r2SCAN+rVV10 gives Sr2GeTe4 [Ama2] a mean Bader charge (Sr) of 1.49 e, a mean Bader charge (Ge) of 0.43 e and a mean Bader charge (Te) of -0.85 e.

r2SCAN+rVV10 shifted to the HSE06 gap predicts that Tl2HgAuCl6 [C2/m, #12] has a theoretical onset above band gap of 0.04 eV, an onset of direct absorption at 10 per μm of 1.57 eV, a direct absorption at 589 nm of 0.00 per μm and an efficiency of an ideal solar cell 0.5 μm thick by direct absorption of 13.9 %.

r2SCAN+rVV10 predicts that LiAgCaBr4 [Imma] has a formation energy of -1.6 eV per atom.

r2SCAN meta-GGA predicts that Hf2PtP [P21/m] has a mean Bader basin volume (Hf) of 13.6 Å³, a mean Bader basin volume (Pt) of 24.4 Å³ and a mean Bader basin volume (P) of 19.6 Å³.

HSE06 with spin–orbit coupling predicts that c-TiS2 has an electron density of states mass of 0.43 m_e, an effective density of conduction states at 300 K of 7e+18 per cm³, a hole mass of 0.42 m_e, a hole density of states mass of 0.54 m_e and an effective density of valence states at 300 K of 1e+19 per cm³.

r2SCAN meta-GGA predicts that Pt2Cu5B [Pbam, #55] has a plasma frequency of 5.94 eV, a rms Fermi velocity of 7.14 ×10⁵ m/s, a resistivity times mean free path of 10.6 ×10⁻¹⁶ Ω m², a lowest plasma frequency of 5.39 eV, a highest plasma frequency of 6.22 eV and a resistivity times mean free path along best axis of 9.66 ×10⁻¹⁶ Ω m².

r2SCAN meta-GGA gives Y4C [P-3m1, #164] a unscreened plasma energy of free electrons of 1.95 eV, a least unscreened plasma energy over polarisations of 0.60 eV, a lowest plasmon of 11.43 eV, a sunlight absorbed by an opaque piece of 55 %, a daylight through a 10 nm film of 32 % and a width of hyperbolic range of 0.00 eV.

r2SCAN+U+rVV10 predicts that Li2Mn2Cl7 [C2/m] has an electron effective mass of 1.20 electron masses.

r2SCAN+rVV10 gives CuMnInTe3 [Cm] an elastic constant (C11) of 79.1 GPa, an elastic constant (C12) of 29.1 GPa, an elastic constant (C13) of 36.0 GPa, an elastic constant (C22) of 75.1 GPa, an elastic constant (C23) of 38.4 GPa and an elastic constant (C33) of 71.2 GPa.

r2SCAN meta-GGA gives ScMgAuSn [Pmmm, #47] an electrons per atom (filled shells, Sc 3d) of 2.1, a band centre from the Fermi level (filled shells, Sc 3d) of -1.95 eV, an electrons per atom (filled shells, Au 5d) of 9.7, a band centre from the Fermi level (filled shells, Au 5d) of -4.93 eV, an electrons per atom (filled shells, Sn 5s) of 1.6 and a band centre from the Fermi level (filled shells, Sn 5s) of -7.71 eV.

r2SCAN+U gives yavapaiite (KFe(SO4)2) an electrons per atom (filled shells, O 2p) of 4.9 and a band centre from the valence band top (filled shells, O 2p) of -2.91 eV.

r2SCAN+U shifted to the HSE06 gap predicts that Y3WO7 [C2221] has a refractive index at long wavelengths of 2.14, an electronic permittivity of 4.56, a refractive index at 589 nm of 2.25, a birefringence at long wavelengths of 0.068, a birefringence at 589 nm of 0.063 and an onset of direct absorption at 1 per μm of 2.04 eV.